DFT results

With PBE, we obtain for Ag2AlGaSe4 (I-4) (remark: doubtful) a static dielectric constant of 11.